Simulation summary

compound; symmetry; functional; theoretical band gap [eV]
BaMg3Ni; Pm-3m; r2SCAN meta-GGA; 0.00